Simulation summary

Compound; Symmetry; Case; Method; Result
Cs2AsF5; I4mm; -; HSE06 hybrid DFT; calculated smallest direct gap 6.195 eV
(100) AlCu₃Ni₄ surface; I4/mmm; thickness t = 9.0 Å; HSE12s; density of states within about 0.2 eV of the Fermi level 0.347 states/eV per atom